First-principles data

DFT-HSE06 predicts that an interstitial W atom in sphalerite (zinc sulfide) (remark: a lower state may be missing; this method missed its lab check on levels) has a full width at half maximum of the emission band at 300 K for hole capture at charge +1 of 0.33 eV. DD-RSH-CAM predicts that an interstitial Co atom in rhombohedral barium titanate (remark: a lower state may be missing; this method missed its lab check on levels) has a free-to-bound emission linewidth at 300 K (electron capture in charge state +3) of 0.83 eV. DFT-HSE06 gives an Au dopant on an Y site in YAG garnet a full width at half maximum of the emission band at 300 K for hole capture at charge -2 of 0.69 eV. DFT-HSE06 predicts that an interstitial P atom in ordered Mg0.75Cd0.25Te (P-43m) (atomically ordered alloy) (remark: a lower state may be missing; a charge may not be stable; this method missed its lab check on levels) has a free-to-bound emission linewidth at 300 K (electron capture in charge state 0) of 0.33 eV. DD-RSH-CAM predicts that a Nb dopant on an Al site in YAl3N4 (Cm) (ordered alloy, Wyckoff position 2a, coordinated by 4 N at an average distance of 1.95 Å) has a full width at half maximum of the emission band at 300 K for hole capture at charge +1 of 0.64 eV. DFT-HSE06 gives a Pb dopant on a Cd site in wurtzite cadmium sulfide a free-to-bound emission linewidth at 300 K (electron capture in charge state +1) of 0.42 eV. DFT-HSE06 gives Pd on Zn's site in Zn4SeS3 (P-43m) (an ordered alloy) a free-to-bound emission linewidth at 300 K (electron capture in charge state 0) of 0.31 eV. DFT-HSE06 predicts that an interstitial Pt atom in ordered InAs0.25P0.75 (P-43m) (atomically ordered alloy) (remark: a lower state may be missing; this method missed its lab check on levels) has a free-to-bound emission linewidth at 300 K (electron capture in charge state +1) of 0.27 eV. DFT-HSE06 gives a Ca dopant on a Sc site in ordered Sc0.125Al0.875N (Cm) (atomically ordered alloy) (remark: a lower state may be missing; not checked against measurements) a free-to-bound emission linewidth at 300 K (electron capture in charge state 0) of 0.62 eV. DD-RSH-CAM gives a Pb dopant on an Al site in ordered Ga0.125Al0.875N (Cm) (ordered alloy, Wyckoff position 2a, coordinated by 4 N at an average distance of 1.90 Å) (remark: a charge may not be stable; this method missed its lab check on levels) a full width at half maximum of the emission band at 300 K for hole capture at charge 0 of 0.64 eV. DFT-HSE06 predicts that a Ba dopant on an In site in ordered In0.5Al0.5P (P-4m2) (remark: a charge may not be stable; not checked against measurements) has a free-to-bound emission linewidth at 300 K (electron capture in charge state 0) of 0.30 eV. DFT-HSE06 predicts that a Rh dopant on a Ga site in zinc-blende gallium antimonide (F-43m) (remark: an unsure finite-size correction; a lower state may be missing) has a full width at half maximum of the emission band at 300 K for hole capture at charge -1 of 0.21 eV. DD-RSH-CAM gives an Au dopant on an Al site in aluminum antimonide (F-43m) (remark: may be too deep) a free-to-bound emission linewidth at 300 K (electron capture in charge state -1) of 0.21 eV. DD-RSH-CAM gives an Ag dopant on a Li site in ferroelectric lithium niobate (remark: a less sure level; a charge may not be stable) a free-to-bound emission linewidth at 300 K (electron capture in charge state +1) of 0.76 eV. DFT-HSE06 gives As on Mg's site in MgZnSe2 (P-4m2) (an ordered alloy) a full width at half maximum of the emission band at 300 K for hole capture at charge 0 of 0.54 eV. DD-RSH-CAM predicts that a Pt dopant on a Pb site in tetragonal lead titanate (P4mm) has a free-to-bound emission linewidth at 300 K (electron capture in charge state +1) of 0.69 eV. DFT-HSE06 predicts that a Cr dopant on a B site in Al7BN8 (Cm) (atomically ordered alloy) (remark: this method missed its lab check on levels) has a full width at half maximum of the emission band at 300 K for hole capture at charge -1 of 0.63 eV. DFT-HSE06 predicts that an O dopant on a P site in ordered Ga0.75Al0.25P (P-43m) (atomically ordered alloy) (remark: a charge may not be stable; this method missed its lab check on levels) has a full width at half maximum of the emission band at 300 K for hole capture at charge 0 of 0.38 eV. DFT-HSE06 predicts that interstitial Ta in InAl3As4 (P-43m) (an ordered alloy) (remark: a lower state may be missing; this method missed its lab check on levels) has a full width at half maximum of the emission band at 300 K for hole capture at charge +1 of 0.24 eV. DFT-HSE06 gives a Sb dopant on a Te site in zinc-blende cadmium telluride (F-43m) (remark: not checked against measurements) a free-to-bound emission linewidth at 300 K (electron capture in charge state 0) of 0.28 eV. DD-RSH-CAM predicts that a Bi dopant on a Hf site in 1T-hafnium disulfide (P-3m1) (remark: may be too shallow; a less sure level; this method missed its lab check on levels) has a free-to-bound emission linewidth at 300 K (electron capture in charge state 0) of 0.31 eV.